DFT results

thallium antimony telluride (TlSbTe₂) in C2/m was studied in SevenNet-l3i5 (machine-learned potential), where its stiffness matrix element C44 equals 17.11 GPa, its Poisson's ratio (Hill) equals 0.312, its polycrystalline P-wave velocity equals 2.519 km s⁻¹, its S-wave velocity of the polycrystalline material equals 1.317 km s⁻¹ and its Debye temperature ΘD from the average sound velocity equals 134.4 K.

Within DFT-PBEsol, NaRhS2 in P-3m1 is found to have a stiffness matrix element C44 of 28.19 GPa, a Poisson's ratio (Hill) of 0.283, a polycrystalline P-wave velocity of 5.232 km s⁻¹, a S-wave velocity of the polycrystalline material of 2.877 km s⁻¹ and a Debye temperature ΘD from the average sound velocity of 367.4 K.

La₄SnSe₃ in I4/mmm was studied in PET-MAD-S 1.6 (machine-learned potential), where its stiffness matrix element C44 equals 15.35 GPa, its Poisson's ratio (Hill) equals 0.307, its polycrystalline P-wave velocity equals 3.991 km s⁻¹, its S-wave velocity of the polycrystalline material equals 2.107 km s⁻¹ and its Debye temperature ΘD from the average sound velocity equals 224.6 K.

Pd₆AgBi in P4/mmm was studied in PET-OMat-S (machine-learned potential), where its stiffness matrix element C44 equals 49.55 GPa, its Poisson's ratio (Hill) equals 0.390, its polycrystalline P-wave velocity equals 3.838 km s⁻¹, its S-wave velocity of the polycrystalline material equals 1.630 km s⁻¹ and its Debye temperature ΘD from the average sound velocity equals 214.5 K.

Within PET-OMat-S (machine-learned potential), Ta₂Co₃Sn in P6₃/mmc is found to have a stiffness matrix element C44 of 56.19 GPa, a Poisson's ratio (Hill) of 0.327, a polycrystalline P-wave velocity of 4.841 km s⁻¹, a S-wave velocity of the polycrystalline material of 2.454 km s⁻¹ and a Debye temperature ΘD from the average sound velocity of 336.9 K.

Within SevenNet-l3i5 (machine-learned potential), RuPtNi₂Al₄ in P4mm is found to have a stiffness matrix element C44 of 57.61 GPa, a Poisson's ratio (Hill) of 0.382, a polycrystalline P-wave velocity of 5.307 km s⁻¹, a S-wave velocity of the polycrystalline material of 2.323 km s⁻¹ and a Debye temperature ΘD from the average sound velocity of 331.3 K.

Within MACE-MPA-0 (machine-learned potential), Ti₅TaCo₄ in P4/mmm is found to have a stiffness matrix element C44 of 57.48 GPa, a Poisson's ratio (Hill) of 0.387, a polycrystalline P-wave velocity of 5.247 km s⁻¹, a S-wave velocity of the polycrystalline material of 2.253 km s⁻¹ and a Debye temperature ΘD from the average sound velocity of 314.0 K.

MgCuAgTiS₄ in I4̄ was studied in PET-OMat-S+D3(BJ) (machine-learned potential), where its stiffness matrix element C44 equals 17.54 GPa, its maximum zone-centre vibrational frequency of the computational cell equals 415.8 cm⁻¹, its enthalpy of mixing ΔH_mix from the I4̄ end members MgAg₂TiS₄ and MgCu₂TiS₄ equals 0.290 meV atom⁻¹, its Poisson's ratio (Hill) equals 0.411, its polycrystalline P-wave velocity equals 4.912 km s⁻¹ and its S-wave velocity of the polycrystalline material equals 1.909 km s⁻¹.

Within PET-OMat-S (machine-learned potential), MoCrC in P3m1 is found to have a stiffness matrix element C44 of 102.0 GPa, a Poisson's ratio (Hill) of 0.277, a polycrystalline P-wave velocity of 7.289 km s⁻¹, a S-wave velocity of the polycrystalline material of 4.048 km s⁻¹ and a Debye temperature ΘD from the average sound velocity of 599.1 K.

ScRhCoIn in F4̄3m was studied in DFT-PBEsol, where its stiffness matrix element C44 equals 88.08 GPa, its Poisson's ratio (Hill) equals 0.295, its polycrystalline P-wave velocity equals 5.438 km s⁻¹, its S-wave velocity of the polycrystalline material equals 2.930 km s⁻¹ and its Debye temperature ΘD from the average sound velocity equals 392.7 K.

Within SevenNet-l3i5 (machine-learned potential), Hf₄CrN₄ in I4/m is found to have a stiffness matrix element C44 of 79.29 GPa, a maximum zone-centre vibrational frequency of the computational cell of 451.2 cm⁻¹, a Poisson's ratio (Hill) of 0.332, a polycrystalline P-wave velocity of 4.787 km s⁻¹, a S-wave velocity of the polycrystalline material of 2.398 km s⁻¹ and a Debye temperature ΘD from the average sound velocity of 347.2 K.

MgPtPdAl in F4̄3m was studied in DFT-PBEsol, where its stiffness matrix element C44 equals 81.74 GPa and its Poisson's ratio (Hill) equals 0.395.

Within MACE-MPA-0 (machine-learned potential), Fe₃CoNi₁₂ in P4/mmm is found to have a stiffness matrix element C44 of 135.0 GPa and a Poisson's ratio (Hill) of 0.290.

Nb₂RhAl₃ in P6₃/mmc was studied in PET-OMat-S (machine-learned potential), where its stiffness matrix element C44 equals 103.0 GPa, its maximum zone-centre vibrational frequency of the computational cell equals 499.5 cm⁻¹, its Poisson's ratio (Hill) equals 0.241, its polycrystalline P-wave velocity equals 6.547 km s⁻¹, its S-wave velocity of the polycrystalline material equals 3.824 km s⁻¹ and its Debye temperature ΘD from the average sound velocity equals 504.4 K.

Within PET-MAD-S 1.6 (machine-learned potential), V₃C₂ in P4/mbm is found to have a stiffness matrix element C44 of 153.7 GPa, a maximum zone-centre vibrational frequency of the computational cell of 633.4 cm⁻¹, a Poisson's ratio (Hill) of 0.201, a polycrystalline P-wave velocity of 8.744 km s⁻¹, a S-wave velocity of the polycrystalline material of 5.351 km s⁻¹ and a Debye temperature ΘD from the average sound velocity of 841.1 K.

Within PET-OMat-S (machine-learned potential), Ni3AlTe4 in I-42m is found to have a stiffness matrix element C44 of 13.20 GPa, a maximum zone-centre vibrational frequency of the computational cell of 282.8 cm⁻¹, a Poisson's ratio (Hill) of 0.421, a polycrystalline P-wave velocity of 3.592 km s⁻¹, a S-wave velocity of the polycrystalline material of 1.326 km s⁻¹ and a Debye temperature ΘD from the average sound velocity of 153.6 K.

NaAl₂TaO₆ in R3̄ was studied in DFT-PBEsol, where its stiffness matrix element C44 equals 59.37 GPa, its Poisson's ratio (Hill) equals 0.265, its polycrystalline P-wave velocity equals 6.912 km s⁻¹, its S-wave velocity of the polycrystalline material equals 3.909 km s⁻¹ and its Debye temperature ΘD from the average sound velocity equals 582.0 K.

FeNi₅ in P4/mmm was studied in EAM (force field), where its stiffness matrix element C44 equals 165.2 GPa, its Poisson's ratio (Hill) equals 0.285, its polycrystalline P-wave velocity equals 6.346 km s⁻¹, its S-wave velocity of the polycrystalline material equals 3.478 km s⁻¹ and its Debye temperature ΘD from the average sound velocity equals 524.1 K.

Within PET-OMat-S (machine-learned potential), Ti₃Co₂ in P4/mmm is found to have a stiffness matrix element C44 of 64.20 GPa, a Poisson's ratio (Hill) of 0.328, a polycrystalline P-wave velocity of 5.886 km s⁻¹, a S-wave velocity of the polycrystalline material of 2.981 km s⁻¹ and a Debye temperature ΘD from the average sound velocity of 413.3 K.

MoIr₂Rh₄Ga in P4/mmm was studied in PET-MAD-S 1.6 (machine-learned potential), where its stiffness matrix element C44 equals 178.7 GPa, its maximum zone-centre vibrational frequency of the computational cell equals 248.5 cm⁻¹, its enthalpy of mixing ΔH_mix from the P4/mmm end members MoRh₆Ga and MoIr₆Ga equals 7.265 meV atom⁻¹, its Poisson's ratio (Hill) equals 0.283, its polycrystalline P-wave velocity equals 5.436 km s⁻¹ and its S-wave velocity of the polycrystalline material equals 2.989 km s⁻¹.

Within PET-OMAD-S (machine-learned potential), Y₂Sc₂Ge₂N in I4/mmm is found to have a stiffness matrix element C44 of 46.24 GPa, a Poisson's ratio (Hill) of 0.225, a polycrystalline P-wave velocity of 5.783 km s⁻¹, a S-wave velocity of the polycrystalline material of 3.446 km s⁻¹ and a Debye temperature ΘD from the average sound velocity of 422.6 K.

Within MACE-MPA-0 (machine-learned potential), Ti₂Nb₂CN₃ in P4/mmm is found to have a stiffness matrix element C44 of 86.43 GPa, a Poisson's ratio (Hill) of 0.301, a polycrystalline P-wave velocity of 8.203 km s⁻¹, a S-wave velocity of the polycrystalline material of 4.378 km s⁻¹ and a Debye temperature ΘD from the average sound velocity of 666.6 K.

Within PET-OMAD-S (machine-learned potential), LaRhGe in I4₁md (remark: doubtful: it relaxed to a cell whose proportions differ from the given one's by over 8%) is found to have a stiffness matrix element C44 of 6.94 GPa, a Poisson's ratio (Hill) of 0.448, a polycrystalline P-wave velocity of 3.675 km s⁻¹, a S-wave velocity of the polycrystalline material of 1.131 km s⁻¹ and a Debye temperature ΘD from the average sound velocity of 137.4 K.

Sc₃Ir₂Co in P3̄m1 was studied in MACE-MPA-0 (machine-learned potential), where its stiffness matrix element C44 equals 68.60 GPa, its Poisson's ratio (Hill) equals 0.302, its polycrystalline P-wave velocity equals 4.990 km s⁻¹, its S-wave velocity of the polycrystalline material equals 2.657 km s⁻¹ and its Debye temperature ΘD from the average sound velocity equals 347.8 K.

Within MACE-MPA-0 (machine-learned potential), Mg₂Ni₃In in P6₃/mmc is found to have a stiffness matrix element C44 of 22.64 GPa, a Poisson's ratio (Hill) of 0.343, a polycrystalline P-wave velocity of 4.642 km s⁻¹, a S-wave velocity of the polycrystalline material of 2.267 km s⁻¹ and a Debye temperature ΘD from the average sound velocity of 305.4 K.

Mg₂Ni₃As in P6₃/mmc was studied in PET-OMat-S (machine-learned potential), where its stiffness matrix element C44 equals 41.10 GPa, its Poisson's ratio (Hill) equals 0.295, its polycrystalline P-wave velocity equals 5.538 km s⁻¹, its S-wave velocity of the polycrystalline material equals 2.987 km s⁻¹ and its Debye temperature ΘD from the average sound velocity equals 414.0 K.

Within EAM (force field), Co₃NiCu₃ in R3m is found to have a stiffness matrix element C44 of 52.60 GPa, a Poisson's ratio (Hill) of 0.312, a polycrystalline P-wave velocity of 5.086 km s⁻¹, a S-wave velocity of the polycrystalline material of 2.660 km s⁻¹ and a Debye temperature ΘD from the average sound velocity of 393.8 K.

Within PET-MAD-S 1.6 (machine-learned potential), PdAu₈ in I4/mmm is found to have a stiffness matrix element C44 of 31.17 GPa, a Poisson's ratio (Hill) of 0.404, a polycrystalline P-wave velocity of 2.945 km s⁻¹, a S-wave velocity of the polycrystalline material of 1.181 km s⁻¹ and a Debye temperature ΘD from the average sound velocity of 153.4 K.

Pt₂NiAl₄ in R3̄m was studied in SevenNet-0 (machine-learned potential), where its stiffness matrix element C44 equals 14.56 GPa, its Poisson's ratio (Hill) equals 0.426, its polycrystalline P-wave velocity equals 4.262 km s⁻¹, its S-wave velocity of the polycrystalline material equals 1.531 km s⁻¹ and its Debye temperature ΘD from the average sound velocity equals 209.7 K.

Within EAM (force field), PtAg₈ in I4/mmm is found to have a stiffness matrix element C44 of 54.24 GPa, a Poisson's ratio (Hill) of 0.350, a polycrystalline P-wave velocity of 3.569 km s⁻¹, a S-wave velocity of the polycrystalline material of 1.716 km s⁻¹ and a Debye temperature ΘD from the average sound velocity of 225.3 K.

Within hybrid DFT (HSE06), SrCaF₂ in R3̄m is found to have a stiffness matrix element C44 of 23.70 GPa and a Poisson's ratio (Hill) of 0.288.

Rb₂NaAs in P6₃/mmc was studied in DFT-PBEsol, where its stiffness matrix element C44 equals 9.24 GPa, its Poisson's ratio (Hill) equals 0.247, its polycrystalline P-wave velocity equals 2.893 km s⁻¹, its S-wave velocity of the polycrystalline material equals 1.677 km s⁻¹ and its Debye temperature ΘD from the average sound velocity equals 169.3 K.